Calculated properties

We ran BEEF-vdW on SrIn3 [R-3m] (remark: doubtful: it relaxed to a cell whose proportions differ from the given one's by over 8%) and found that its N(E) within ~0.2 eV of EF is 0.408 states/eV per atom and its avg. Fermi velocity vF is 6.726 10⁵ m/s.
We ran DFT-r2SCAN on the strontium platinum silicide SrPt₃Si₂ [P6/mmm] (same cell size and shape as SrPt₃Ga₂) and found that its N(E) within ~0.2 eV of EF is 0.552 states/eV per atom.
When the lead zinc tin selenide Pb₂ZnSnSe₄ [R-3m] is calculated with AM05, the N(E) within ~0.2 eV of EF is 0.027 states/eV per atom.
We ran r2SCAN+SOC on TaNb3AsBi3 [Pmm2] (+1.2% uniaxial strain along [010]) and found that its N(E) within ~0.2 eV of EF is 0.268 states/eV per atom.